DFT results

Q: What does PBEsol give for Hg1 Mg1 P4 Si2 (I-4)?
A: The volume is 20.8 Å³ per atom.

Task: estimate the rVV10 result for Ge2As2Te5 (P-3m1) (remark: without LO-TO splitting).
Answer: highest Γ-point phonon frequency 176 cm⁻¹

Q: What does HSE06 give for Ba1 O6 Sn1 Te1 (P-6c2)?
A: The calculated Eg is 4.45 eV.

Task: estimate the LDA result for Zr4C2SbS (P-6m2).
Answer: volume 15.9 Å³ per atom

Q: What does r²SCAN+D4 give for Cd1 Ga2 O4 (P-42m) ((001)-plane biaxial strain: +2.4%) (remark: without LO-TO splitting)?
A: The highest Γ-point phonon frequency is 681 cm⁻¹.

Q: What does optB86b-vdW give for Ba1 Nb1 O6 Sb1 (Cm)?
A: The volume is 15.9 Å³ per atom.

Q: What does vdW-DF-cx give for Al3 Fe3 Pt2 Ru1 Ti3 (Imm2)?
A: The electronic DOS in a window of about ±0.4 eV centered on the Fermi energy is 0.486 states/eV per atom, the spin polarization ratio near the Fermi energy is 15.59 % and the maximum local spin moment is 0.431 Bohr magnetons.

Q: What does r²SCAN+D3(BJ) give for Al1 Bi1 O3 (R-3) (in the unit cell of BiGaO3)?
A: The calculated Eg is 3.34 eV.

Task: estimate the r²SCAN result for Au1 Ni5 (P4/mmm).
Answer: electronic DOS in a window of about ±0.2 eV centered on the Fermi energy 1.196 states/eV per atom, spin polarization ratio near the Fermi energy -73.64 % and maximum local spin moment 0.785 Bohr magnetons

Q: What does DD-r²SCANH give for B1 F1 S1 (Amm2)?
A: The calculated Eg is 5.40 eV.

Task: estimate the HISS result for C2 Nb1 W2 Zr1 (Pm).
Answer: calculated Eg 0.00 eV

Q: What does revTPSS give for Pt1 S2 Se2 Zr1 (Pm) (remark: doubtful: it includes the strain energy of another functional's geometry)?
A: The energy of mixing ΔE_mix (reference states: PtSSe and ZrSSe, both in space group P3m1) is 51.82 meV/atom.

Q: What does r²SCAN give for Ag1 Li1 O4 S1 (I-4)?
A: The low-frequency dielectric constant is 5.5.

Task: estimate the r²SCAN result for Cu5 Sn1 (R32).
Answer: density ρ 9.195 g/cm³, average nearest-neighbor distance ⟨dNN⟩ 2.603 Å, unit-cell edge length a 4.600 Å, lattice parameter c 12.90 Å and average nearest-neighbor distance at the 12-coordinate Sn site 2.656 Å

Task: estimate the vdW-DF2 result for Ga3B2Bi5 (I-4m2).
Answer: electronic DOS in a window of about ±0.2 eV centered on the Fermi energy 0.225 states/eV per atom

Q: What does r²SCAN give for L12 Pt3In (Pm-3m) (-0.8% biaxial strain in the (111) plane)?
A: The lowest ω_opt(Γ) (< 0 if imaginary) is 99.03 cm⁻¹.